Calculations on MgCd3SSe3 (Cm) with PBEsol yield a theoretical band gap of 1.0 eV.
Calculations on N2 O1 Zr8 (#12) with HSE06 yield a theoretical band gap of 0.0 eV.
With HSE06, we obtain for the (110) surface of fergusonite LuNbO4 (C2/c) (14.0 Å film) a theoretical band gap of 5.2 eV.
With HISS+SOC, we obtain for the (0001) surface plane of Rh3Ga2Al2 intermetallic (#166) (13.5 Å film) a theoretical band gap of 0.0 eV.
Calculations on a (11-20)-oriented Ca1 La1 P1 Te1 surface (#160) (15.1 Å film) with HSE12 yield a theoretical band gap of 1.5 eV.
Calculations on the cobalt niobium germanide CoNbGe2 (#129) with LDA yield a theoretical band gap of 0.0 eV.
With HISS, we obtain for the (11-20) surface of YAgOSe (R-3m) (3.9 Å film) a theoretical band gap of 2.7 eV.
Calculations on the (110) surface plane of rhodium zinc germanide Rh2ZnGe (#123) (4.2 Å film) with PBEsol+DMFT yield a theoretical band gap of 0.0 eV.
With rev-vdW-DF2, we obtain for Sr2Zn6Ga3 intermetallic (#189) a theoretical band gap of 0.0 eV.
Calculations on the (110) surface of Y5Au4Al (P4/mmm) (5.0 Å film) with LDA yield a theoretical band gap of 0.0 eV.
Calculations on a (110) thin film of YNiCu intermetallic (about 9 Å thick (on the ordered crystal's own axes), with Au for the outermost Cu) with r²SCAN yield a theoretical band gap of 0.0 eV.
Calculations on the strontium tin oxide Sr4SnO6 (#167) with optPBE-vdW yield a theoretical band gap of 2.9 eV.
With HISS, we obtain for a (001) thin film of MnGaSn intermetallic (about 12 Å thick, with In for the outermost Sn) a theoretical band gap of 0.0 eV.
With sX-LDA, we obtain for MgPb2SSe2 (P3m1) a theoretical band gap of 0.6 eV.
With HSEsol, we obtain for a two-dimensional crystal of Ba1 S1 Se1 (#63) (3 layers) a theoretical band gap of 1.9 eV.
With r²SCAN+SOC, we obtain for the (10-10) surface plane of Zr3Pt2AuAl3 intermetallic (#189) (17.7 Å film) a theoretical band gap of 0.0 eV.
Calculations on the (101) surface plane of titanium rhodium nickel boride Ti2Rh4Ni2B (#139) (13.2 Å film) with HSE06 yield a theoretical band gap of 0.0 eV.
With r²SCAN+SOC, we obtain for the (001) surface of Hf2TaNbGe2 (Immm) (7.3 Å film) a theoretical band gap of 0.0 eV.
Calculations on Zr2AuAl2 (P4/mbm) with HISS+SOC yield a theoretical band gap of 0.0 eV.
Calculations on the (010) surface of Y5TiN6 (C2/m) (10.1 Å film) with HISS+SOC yield a theoretical band gap of 0.0 eV.
With r²SCAN, we obtain for a (100) thin film of WRh2Cu intermetallic (about 8 Å thick ({110} on the underlying tetragonal axes)) a theoretical band gap of 0.0 eV.
Calculations on the (100) surface plane of scandium silver arsenide ScAgAs2 (#129) (9.6 Å film) with HSE06 yield a theoretical band gap of 0.0 eV.
Calculations on the (10-10) surface of Ta2RuAl3 (P63/mmc) (8.8 Å film) with HSE06 yield a theoretical band gap of 0.0 eV.
With r²SCAN, we obtain for the (110) surface of ZrPbO4 (I41md) (12.3 Å film) a theoretical band gap of 1.5 eV.